Calculated properties

formula & system & theory & remark & Ge 3d5/2 BE (vs. E_vac of the adsorbate-free surface, one-point calibration to experiment) [eV] & germanium 3d5/2 core-electron binding energy shift (ΔCEBE) from the same level in the substrate [eV] & Ge 3d5/2 XPS shift due to initial-state effects, measured from the substrate's own peak [eV] & final-state (screening) contribution to the Ge 3d5/2 binding energy shift from the substrate line [eV] \\
\hline
bare Ge(100), with buckled dimers (p(2×2)) & surface Ge atom (bonded to 3 Ge, and to Si of the adsorbate; 0.4 Å below the adsorbate-free surface's top heavy atom) beside the adsorbed product of the step SiH3(NiPr2) → SiH3* + NiPr2*, coverage 0.78 per nm² & r2SCAN ΔSCF on r2SCAN+rVV10 geometries & its lab check passed, but had no case like this; a 3p hole stands in for the 3d one; the product may have lower forms & 33.67 & -0.13 & -0.24 & 0.11 \\